Calculated properties

| Compound | Symmetry | System | Theory | Mean density of states in a window of roughly ±0.2 eV centred on E$_{F}$ [states/eV per atom] |
|---|---|---|---|---|
| Lu$_{2}$SnCl$_{2}$ | P$\bar{3}$m1, No. 164 | sheet, 2-layer slab | rev-vdW-DF2 | 0.264 |